Computed values

Crystal & Symmetry & System & Method & Remark & ΔE$_{B}$(Ba 3d) relative to Ba_Hf (q = -2) [eV] & Initial-state contribution to the Ba 3d core-level shift relative to substitutional Ba on the Hf site in charge state -2 [eV] & Final-state contribution to the Ba 3d core-level shift relative to Ba on the Hf site in charge state -2 [eV] \\
\hline
monoclinic HfO2 & P21/c & Ba on Hf's site next to F on O's site, charge -3, on the O site with 3 Hf at 2.04 to 2.14 Å, atom: Ba with 8 O at 2.37 to 3.33 Å and 1 F at 2.51 Å, part of the defect & r2SCAN ΔSCF & such values missed their lab check, which had only other elements & 0.10 & 0.44 & -0.34 \\